β-AlInxGa1−xO3 (x = 0.5)/β-(AlxGa1−x)2O3 (x = 0.125) heterojunction, pseudomorphic on β-Al0.25Ga1.75O3(010) / a dielectric-dependent hybrid with spin–orbit coupling (remark: this method failed a lab check: barrier for holes) / hole barrier from the first layer into the second -0.082 eV
V3B4(110)/CdTe(100) interface / r2SCAN+rVV10 / shortest distance across 2.27 Å / interface dipole 0.56 eV
P21/m ZrS3(001) on P21/m HfSe3(001) / r2SCAN+rVV10 with HSE06 band edges / valence offset (film less substrate) -1.04 eV / conduction offset (film less substrate) 0.10 eV
Ta3Sb on In2AsP(001) / r2SCAN with HSE06 band edges (remark: this method failed its lab check) / electron barrier 0.04 eV / hole barrier 0.71 eV
film of orthorhombic SrZrO3(010) on Ge(100) / HSE (remark: this method missed its lab check) / valence offset (film less substrate) -3.16 eV / conduction offset (film less substrate) 1.42 eV
Ag(111) on Re-ended ReB2(0001) (rhenium diboride structure) / r2SCAN+rVV10 / work of separation 2.82 J/m² / work of adhesion (at most twice the metal's surface energy) 2.48 J/m² / contact angle 0 degrees / spacing 2.50 Å
Mo(110)/rutile-type RuO2(101) / r2SCAN+rVV10 / spacing 1.33 Å
MgPd on H-terminated diamond(111) / r2SCAN with HSE06 band edges (remark: this method failed its lab check) / electron barrier 4.43 eV / hole barrier 0.86 eV
AlxGa1−xN (x = 0.625)/AlxGa1−xN (x = 0.875) heterojunction, pseudomorphic on AlN(0001) / HSE06 with spin–orbit coupling (remark: this method failed a lab check: barrier for holes) / hole barrier from the first layer into the second 0.244 eV
S_Si substitutional defect at the Si(110)-SiO2 interface, abrupt-interface model, 2D concentration of 1.59×10¹⁴ atoms per cm² / HSE (remark: another sort of site lies lower; an idealized interface; this method failed its lab check) / segregation energy (from the interior of Si) -2.07 eV / potential step from the dopant (rise of SiO2's bands against Si's) -0.54 eV
Mo2N(001)/PrOBr(001) interface / r2SCAN+rVV10 / shortest distance across 2.82 Å / interface dipole 0.40 eV
V5Si3(110)/Sb2Te(0001) interface / r2SCAN+rVV10 / work of separation 2.36 J/m² / shortest distance across 2.60 Å / contact potential -0.06 eV
PaN(110) on a LaLuO3(001) substrate / r2SCAN+rVV10 with HSE06 band edges (remark: this method failed a lab check: a barrier's change between two metals on one substrate) / electron barrier 2.25 eV / hole barrier 4.31 eV
Si0.8Al0.2O0.42N0.99 deposited on GaN / r2SCAN with hybrid band edges (remark: a learned potential made the glass) / hole barrier 0.276 eV
Sn(110)/SrCaSi(001) interface / r2SCAN+rVV10 (remark: this method failed a lab check: work of separation) / work of separation 1.58 J/m²
Ga(010)/α-MoB-type MoB(110) / r2SCAN+rVV10 / contact angle 16 degrees / spacing 1.66 Å
Mo3Os on top of Cd2SeTe(110) / r2SCAN with HSE06 band edges (remark: this method failed its lab check) / electron barrier -0.30 eV / hole barrier 1.39 eV
Dy0.7Ta0.3O1.31N0.33 deposited on 4H-SiC / dielectric-dependent PBE0 (remark: a learned potential made the glass; 4f levels left out) / computed insulator gap 4.636 eV
crystalline W3Hf/ZrO2 interface, interfacial oxygen 2 nm⁻² / r2SCAN with HSE06 band edges (remark: a learned potential made the glass; doubtful) / hole barrier 3.917 eV
a-SiO2/largely crystalline HfO2 with a layer of (Po,Th)Ox, Po:Th = 50:50 / r²SCAN (remark: a learned potential made the glass) / added thickness 3.180 Å / energy per cation from its crystalline oxide 0.213 eV
film of Ag2BaSnS4(010) on La4O4Se3(100) / r2SCAN+rVV10 with HSE06 band edges / valence offset (film less substrate) 0.64 eV / conduction offset (film less substrate) -0.27 eV
hydrogen interstitial at the interface between CoSi2(001) and Si0.5Ge0.5(001), 2D concentration of 1.62×10¹⁴ atoms per cm² / r²SCAN (remark: a nearly equal site gives another shift; the contact is strongly strained; an idealized interface; this method failed its lab check) / segregation energy (from the interior of Si0.5Ge0.5) -1.12 eV / segregation energy (from the interior of CoSi2) 0.04 eV / partition energy (inside CoSi2 less inside Si0.5Ge0.5) -1.16 eV
TbHg(100)/Ge(100) interface / r2SCAN+rVV10 (remark: this method failed a lab check: work of separation) / work of separation 2.81 J/m²
Mo5Si3(110)/MgAl2Se4(0001) interface / r2SCAN+rVV10 / shortest distance across 2.69 Å / interface dipole 0.94 eV